Calculated properties

r²SCAN+rVV10 predicts that the barium platinum antimonide BaPtSb (space group P6̄m2, no. 187) has an absorption cross section per particle volume (C_abs/V) for a small sphere immersed in water, 400 to 700 nm of 29 μm²/μm³ and an absorption cross section per particle volume (C_abs/V) for a small sphere immersed in water, 700 to 1350 nm of 4.7 μm²/μm³.
r2SCAN predicts that the lanthanum magnesium ruthenium oxide La₂MgRuO₆ (space group R3̄, no. 148) has an incompressibility of 167 GPa.